Calculated properties

Formula & Symmetry & Method & Remark & Result & experiment \\
\hline
Rh-Pd-Cd-Pb compound RhPd₂CdPb₂ & No. 65 & DFT (r2SCAN) & - & calculated band gap 0.0 eV & - \\
InAl3Se4 & R3m & r2SCAN+rVV10 with independent particles and HSE06's gap, where absorption reaches 1 per μm & 0.92 eV above the gap & photon energy at which absorption reaches 1 per μm 2.79 eV & - \\
RbBi₂F₇ (rubidium bismuth fluoride) & No. 35 & DFT (r2SCAN) & - & net moment 0.0 μB/atom & - \\
Ba3H2I3F & P4/nmm & r2SCAN+rVV10 & - & net moment 0.0 μB/atom & - \\
TlCaF₃ (thallium calcium fluoride) & No. 148 & hybrid DFT (HSE06) & - & net moment 0.0 μB/atom & - \\
GePS & No. 63 & DFT (r2SCAN) & without LO-TO splitting & top optical phonon 458 cm-1 & - \\
wurtzite-stannite CdCu₂GeS₄ & - & r2SCAN+rVV10 & - & density 4.68 g/cm³; energy above competing phases -4 meV/atom; cohesive energy 3.76 eV/atom & density 4.595 g/cm³ (wurtz-stannite, 300 K, X-ray) \\
Na₃AsS₄ & No. 217 & DFT (r2SCAN) & - & volume 22 Å³/atom & - \\